DFT results

Crystal & Symmetry & System & Theory & Remark & Result \\
\hline
Mn2FeCoC4 & I-4 & -3.6% uniaxial strain along [001], other dimensions held & PBEsol+DMFT & - & largest persistent d-electron local moment in the paramagnet 0.607 μB; max. instantaneous d moment 1.916 μB; quasiparticle mass enhancement 1/Z 1.747 \\
Cd$_2$WVN$_4$ & P$\bar{6}$m2 & fixed Cd$_2$WMoN$_4$ cell & PBEsol+DMFT & - & largest persistent d-electron local moment in the paramagnet 0.565 μB; max. instantaneous d moment 1.697 μB; quasiparticle mass enhancement 1/Z 1.762 \\
VOI & P2/c & - & PBEsol+DMFT & - & largest persistent d-electron local moment in the paramagnet 1.861 μB; max. instantaneous d moment 2.216 μB; quasiparticle mass enhancement 1/Z 4.781 \\
Mn$_3$Ga & P6$_3$/mmc & under 6 GPa & PBEsol+DMFT & not the ground state & largest persistent d-electron local moment in the paramagnet 1.331 μB; max. instantaneous d moment 2.333 μB; quasiparticle mass enhancement 1/Z 2.986 \\
SrMnIrAs$_2$ & F222 & +0.8% uniaxial strain parallel to [001] & PBEsol+DMFT & - & largest persistent d-electron local moment in the paramagnet 2.492 μB; max. instantaneous d moment 2.941 μB \\
Pd$_3$Pt$_2$Fe$_3$ & R$\bar{3}$m & - & PBEsol+DMFT & not the ground state & largest persistent d-electron local moment in the paramagnet 2.854 μB; max. instantaneous d moment 2.991 μB \\
ZrVSe$_4$ & P2/m & - & PBEsol+DMFT & - & largest persistent d-electron local moment in the paramagnet 1.122 μB; max. instantaneous d moment 2.035 μB; quasiparticle mass enhancement 1/Z 1.939 \\
Fe$_3$Sn$_2$ & R$\bar{3}$m & +1% uniaxial strain parallel to [0001] & PBEsol+DMFT & - & largest persistent d-electron local moment in the paramagnet 1.509 μB; max. instantaneous d moment 2.180 μB; quasiparticle mass enhancement 1/Z 3.702 \\
Co$_2$PtNi & Amm2 & - & PBEsol+DMFT & - & largest persistent d-electron local moment in the paramagnet 1.092 μB; max. instantaneous d moment 1.714 μB; quasiparticle mass enhancement 1/Z 2.377 \\
PdSn & Pnma & - & PBEsol+DMFT & - & largest persistent d-electron local moment in the paramagnet 0.000 μB; max. instantaneous d moment 0.707 μB; quasiparticle mass enhancement 1/Z 1.010 \\
KZnCoH$_6$ & P312 & under 5 GPa & PBEsol+DMFT & - & largest persistent d-electron local moment in the paramagnet 0.047 μB; max. instantaneous d moment 1.180 μB \\
MgV$_2$S$_4$ & Imm2 & under 4 GPa & PBEsol+DMFT & - & largest persistent d-electron local moment in the paramagnet 0.000 μB; max. instantaneous d moment 1.814 μB \\